Simulation summary

## BeCdSeTe (space group Pmm2)
PBEsol results
remark: without LO-TO splitting
highest optical phonon frequency at Γ: 465 cm-1

## ZrRuZn (space group P-62m)
PET-OMat-S (machine-learned potential) results
volume per atom: 16.9 A^3/atom

## WO3 (space group Pm-3m), +3.6% biaxial strain in the (111) plane, other dimensions held
PBEsol+SOC results
E_strained − E_unstrained: 55.41 meV per atom
half-trace of the in-plane stress tensor (compression negative): 16.69 GPa

## 9R-BaSiO3, -1.5% uniaxial strain along [1-100]
PBEsol results
lowest optical phonon frequency at Γ (imaginary shown as negative): 106.3 cm-1
mean high-frequency relative permittivity: 3.984
zero-frequency electronic refractive index (directional average): 1.996
expt.: unstrained BaSiO3 (amorphous): refractive index = 1.646 (at 589 nm)